Computed values

Within HSE06 on r2SCAN geometries, an In atom (bonded to 5 O; to 6 O without the defect; 2.38 Å from the defect) at an O vacancy (charge 0; the missing O was bonded to 1 In, 1 Ga and 2 Zn; nearest metals Ga at 1.7 Å, Zn at 1.8 Å, Zn at 2.3 Å, In at 2.4 Å and Zn at 3.2 Å) in a-InGaZnO₄ (remark: such values missed their lab check, which had only other elements; a learned potential made the glass) is found to have a quadrupole coupling C_Q of ¹¹⁵In of -304 MHz.